amorphous Te₀.₆₃Se₀.₂Ge₀.₁₇; r²SCAN with HSE06's shift (remark: a learned potential made the glass); refractive index (1550 nm): 4.066
amorphous Se₀.₇₁Ge₀.₂₉; r²SCAN+D3 (remark: a learned potential made the glass); formation energy E_f: -0.159 eV per atom
amorphous C-Si-N (32 at.% Si and 15 at.% N, balance C, density 2.921 g/cm³); r²SCAN with HSE06's shift (remark: a learned potential made the glass; this method failed a lab check: refractive index); refractive index (633 nm): 2.796
amorphous Si80Ca15Al5 oxynitride with 72% N; r²SCAN (remark: a learned potential made the glass); static dielectric constant: 9.32
amorphous Si₀.₆₅Al₀.₁₈Ca₀.₁₇O₁.₇₄; r²SCAN with HSE06's shift (remark: a learned potential made the glass); calculated Eg (Tauc): 6.87 eV; refractive index (633 nm): 1.543
amorphous Al47Hf36W17 oxide; r²SCAN (remark: a learned potential made the glass); static dielectric constant: 13.7
amorphous Si19Sb8Se64.2Te8.8; a learned potential; mass per unit volume: 3.928 g cm⁻³; atomic number density: 30.73 atoms/nm³
amorphous Te₀.₃₉Ge₀.₃As₀.₂₆Se₀.₀₅; r²SCAN (remark: a learned potential made the glass); static dielectric constant: 24.9